Simulation summary

pyrite-type zinc diselenide; hybrid DFT (HSE06); bulk modulus in HSE06: 64.4 GPa; shear modulus in HSE06: 30 GPa; Young's modulus in HSE06: 77 GPa
magnesium selenite in Pnma; r²SCAN+rVV10; calculated least direct gap: 4.93 eV
Li2CaI4 in C2/m; the RPA on formation and cohesion (on r²SCAN's orbitals); cohesive energy by the RPA: 2.90 eV per atom; formation energy by the RPA: -1.59 eV per atom
Cu2HgSiSe2S2 in C2; DFT (r2SCAN); shear modulus: 28 GPa; Young's modulus: 74 GPa
Cs3Au in C2/m; optB86b-vdW; magnetic moment: 0.00 μB per atom
NiCrTiS4 in Cm; DFT (r2SCAN); bulk modulus: 80 GPa
Ce2Rh4Pt2B(101) slab in P4/mmm; DFT (r2SCAN); surface energy: 1.87 J/m²
CuPt-ordered GaAlAs2 in R3m; r²SCAN+rVV10; shear modulus: 46 GPa; Young's modulus: 115 GPa
Na2ZrTeO6 in P21/c; r²SCAN+rVV10; calculated band gap: 3.58 eV
Cu7Ge in Fm-3m; DFT (r2SCAN); energy given off on taking up solid S: 0.88 eV per S atom; mass that the first step takes up as S: 24.8 %
Ruddlesden–Popper Sr3V2O7; hybrid DFT (HSE06); Young's modulus in HSE06: 214 GPa; shear modulus in HSE06: 85 GPa; bulk modulus: 145.5 GPa
AgSnF6 in P-1; DFT (r2SCAN) (remark: the magnetic order is undecided); magnetic moment: 0.12 μB per atom